Computed values

1. cubic RuTi (space group No. 221), O bound to the Ru vacancy: DFT (r2SCAN) (remark: not checked against measurements) common logarithm of the vacancy content per matrix atom that puts half of the O in O–vacancy complexes at 100 °C -34.7, common logarithm of the vacancy content per matrix atom that puts half of the O in O–vacancy complexes at 400 °C -19.4, common logarithm of the vacancy content per matrix atom that puts half of the O in O–vacancy complexes at 800 °C -12.3
2. cubic Al2Pt (space group No. 225), O bound to the Pt vacancy: r²SCAN+rVV10 on rescaled r²SCAN geometries (remark: not checked against measurements; the lowest interstitial has a host atom off its site, which may take a high barrier to reach; in the undisturbed crystal it would dissolve less, bind to vacancies more strongly and perhaps move faster) common logarithm of the vacancy content per matrix atom that puts half of the O in O–vacancy complexes at 100 °C -23.9, common logarithm of the vacancy content per matrix atom that puts half of the O in O–vacancy complexes at 400 °C -13.3, common logarithm of the vacancy content per matrix atom that puts half of the O in O–vacancy complexes at 800 °C -8.4